We ran DFT-LDA on the (100) surface of CaPbO3 (Pnma) (5.9 Å film) and found that its ionization potential (IP) is 5.84 eV.

When the (11-20) surface plane of Cd4HgS4Se (R3m) (8.3 Å thick layer) is calculated with N12, the ionization potential (IP) is 5.68 eV.

We ran HSE12s on the (010) surface of SrAuP (Cmc21) (11.5 Å film) and found that its ionization potential (IP) is 4.30 eV.

When a sheet of Mo2SSe2Te (Cm) (1 layer) is calculated with DFT-LDA (remark: doubtful), the ionization potential (IP) is 5.45 eV.

When a sheet of Ca2HgBr6 (C2/m) (3 layers) is calculated with r2SCAN+D3(BJ), the ionization potential (IP) is 7.45 eV.

We ran DFT (PBEsol) on the (1 0 0) surface plane of Ga3PAs2 (C2) (17.8 Å thick layer) and found that its ionization potential (IP) is 5.00 eV.

When the (1 0 1) surface plane of MgB2S4 (I4/m) (12.3 Å thick layer) is calculated with r2SCAN meta-GGA, the ionization potential (IP) is 6.40 eV.

When the (0 0 1) surface plane of Sr2CrN3 (P-1) (18.1 Å thick layer) is calculated with TASK, the ionization potential (IP) is 2.72 eV.

When a sheet of ZrSn2S6 (P-31m) (2 layers) is calculated with HSE06+D3, the ionization potential (IP) is 7.52 eV.

When the (1 0 0) surface plane of K3VO4 (I-42m) (8.3 Å thick layer) is calculated with DFT (PBEsol), the ionization potential (IP) is 5.02 eV.

We ran rVV10 on the (010) surface of CdTe (Pbca) (18.4 Å film) and found that its ionization potential (IP) is 5.37 eV. When CdTe (phase not stated) is measured, the ionisation energy is 5.78 eV (p-type, quoted as hole affinity).

We ran DFT (PBEsol) on the (1 0 0) surface plane of Na2TlPS4 (I-42m) (3.5 Å thick layer) and found that its ionization potential (IP) is 5.64 eV.